disilazane adsorbed on α-cristobalite SiO2(101) with 4.9 single silanols per nm², coverage 0.61 per nm², intact
functional: RPBE-D3//r²SCAN+rVV10
remark: the same calculation in r2SCAN+rVV10 missed its lab check
adsorption energy (negative if bound): -0.60 eV

a-Si3N4 slab terminated by NH2 (4.3 nm⁻²) and NH (4.3 nm⁻²), reaction [C4H10O3Si]H* + HfCp(NMe2)3 → [C4H10O3Si]Hf(C5H5)(NMe2)2* + HNMe2 (HfCp(NMe2)3 = (cyclopentadienyl)tris(dimethylamido)hafnium) at a full inhibitor layer of butyltrihydroxysilane (bound by Si(nBu)(OH)3 + NH2* → SiC4H11O3* + NH3; 3.4 per nm²), 1.16 nm² periodic slab model
functional: rev-vdW-DF2//r²SCAN+rVV10
remark: not checked against measurements; its edge-sharing tetrahedra may be unusually reactive; one patch of a glass that a learned potential made; the slab has a lower form
reaction energy (from the separated reactants to the adsorbed products): 0.01 eV

InGaZnO4 (amorphous, quench rate = 270 K/ps), O atom (neighbours Ga at 1.88 Å (which has 5 O), In at 2.15 Å (5 O), Ga at 2.15 Å (5 O); 2.63 Å from the defect) at an O vacancy holding one H (charge +1; as H on metal; the missing O was bonded to 1 In, 1 Ga and 2 Zn; nearest metals Ga at 1.9 Å, In at 2.2 Å, Zn at 2.3 Å, Zn at 2.5 Å and Zn at 3.6 Å)
functional: HSE06 ΔSCF on r²SCAN geometries
remark: not checked against measurements; a learned potential made the glass; includes a lasting rearrangement of the glass; without the cell's charged background, about 0.2 eV higher per unit of positive charge
core-level O 1s binding-energy shift (relative to its element's mean in the defect-free film): -0.25 eV

bare (100) face of TiN, reaction Si(nPr)Cl3 → Si(nPr)Cl2* + Cl* (Si(nPr)Cl3 = trichloro(propyl)silane), at a gas pressure of 10 Pa, in a 1.16 nm² simulation cell
functional: transition-state theory on optB88-vdW//r²SCAN+rVV10
remark: r2SCAN+rVV10 missed its lab check on sticking probabilities; the product can fall back, so it assumes a further step that takes 1 s
log10 of the net rate per site in s⁻¹, ignoring competing reactions (150 °C): 2.8
log10 of the net rate per site in s⁻¹, ignoring competing reactions (250 °C): 2.3
log10 of the net rate per site in s⁻¹, ignoring competing reactions (350 °C): 1.3
log10 of the net rate per site in s⁻¹, ignoring competing reactions (450 °C): -0.7